a pair of neutral Te and Pt atoms in vacuum (lowest-lying state found, unrestricted orbitals) was studied in scalar-relativistic LDA (remark: unlike r2SCAN's), where its net number of unpaired electrons at 0.4 Å equals 0.00.
a vacant N site near the interface of SiO$_{2}$ on both polar faces of GaN (1.3 Å into GaN from interface 1, Ga-face GaN (0001) / SiO$_{2}$, 4-fold Ga coordination) was studied in DFT-r2SCAN (remark: one site in one model; one charge is only metastable; the defect moves or rebonds away from this site; includes a wider rearrangement of the stack; the same calculation in HSE06 missed its lab check), where its thermodynamic charge-state transition energy (0/-1) from the valence band top of GaN equals 2.47 eV, its thermodynamic charge-state transition energy (-1/-2) from the valence band top of GaN equals 3.70 eV and its thermodynamic charge-state transition energy (-1/-3) from the valence band top of GaN equals 3.63 eV.